First-principles data

According to r2SCAN meta-GGA, silicon substituting for cobalt at the Σ3 (112)[11̄0] symmetric tilt grain boundary in fluorite CoSi₂ (substituting on the most compressed Co site, one antisite atom per 1.04 nm²) (remark: not checked against measurements) has a solute segregation energy, referenced to a substitutional site in bulk CoSi₂ (negative values favour segregation) of 0.56 eV.

According to r2SCAN meta-GGA, Si substituting for Co at the coincidence interface of Si-terminated CoSi2(111) with N-terminated WC-type TaN(0001) (one antisite atom per 0.86 nm², matched at 7:12 surface cells, rotated by 10.9°, TaN strained by -2.2% and -2.2%) (remark: not checked against measurements; an idealized interface, with no sites tried inside the TaN; a lower structure may exist; the clean interface may be only metastable) has a solute binding energy at the most stable site relative to a substitutional site in bulk CoSi₂, negative if bound of -1.04 eV.